Computed values

formula	symmetry	case	method	remark	result
NaCl-type stannous selenide	-	-	DFT-PBEsol	doubtful: the k-points may have missed a band edge, or a crossing of bands	calculated occupied-unoccupied gap 0.119 eV
monoclinic In3Al2NAs4	Cm, monoclinic	Ga_Al (site 2 of 2), site fraction 1/6	HSE06+D3(BJ)	-	calculated occupied-unoccupied gap 0.131 eV
trigonal PbSb4Te7	P-3m1, trigonal	neutral V_Sb (site 2 of 2), 36-atom host supercell	DFT (LDA)	-	calculated occupied-unoccupied gap 0.000 eV
cubic K2Sn2O3	-	Ge_Sn, site fraction 1/8	DFT (LDA)	-	calculated occupied-unoccupied gap 1.084 eV
orthorhombic dicesium trisulfide	Cmc21, orthorhombic	As_S (7-fold site), 5.56% As substitution	PBEsol0	-	calculated occupied-unoccupied gap 2.278 eV; net μ_spin per cell 1 Bohr magnetons; largest atomic spin magnetic moment 0.302 Bohr magnetons
ZnTlGaO4	R3m	F substituting for O (next to 1 Ga), 1 in 16	PBE+D4	-	calculated occupied-unoccupied gap 0.000 eV
scandium trichloride	-	Te_Cl in a sheet, site fraction 1/24	hybrid DFT (HSE06)	-	calculated occupied-unoccupied gap 1.954 eV; net μ_spin per cell 1 Bohr magnetons; largest atomic spin magnetic moment 0.505 Bohr magnetons
SrPbTi2O6	Pmm2	neutral Ti vacancy, 30-atom cell	DFT-PBEsol	-	calculated occupied-unoccupied gap 0.000 eV
Ge2Si3	P-1	neutral Ge vacancy (next to 1 Ge and 3 Si), 30-atom cell	DFT-PBEsol	-	calculated occupied-unoccupied gap 0.000 eV
rhombohedral ordered Mg0.6Zn0.4O	R-3m, rhombohedral	Sb_Mg (site 2 of 2), site fraction 1/12	PBEsol+D3(BJ)	-	calculated occupied-unoccupied gap 0.000 eV
cubic RuGe	Pm-3m, cubic	-	vdW-DF	-	calculated occupied-unoccupied gap 0.000 eV
trigonal ordered Si0.5Ge0.5	P3m1, trigonal	neutral V_Si (site 1 of 4), 32-atom host supercell	GFN1-xTB (tight binding)	-	calculated occupied-unoccupied gap 0.000 eV